{"formula": "CsK2Mg3F9", "sg": "Cmcm, No. 63", "xc": "r2SCAN+rVV10", "formation energy per atom [eV per atom]": -3.58}
{"formula": "LiSbO3(11-20) surface", "sg": "R3c, No. 161", "case": "against: InP", "xc": "band alignment (HSE06, as a correction to r2SCAN+rVV10)", "remark": "about 1.4 eV less on a face of like energy", "HSE06 hole injection barrier from InP at the lowest-energy surface [eV]": 3.88}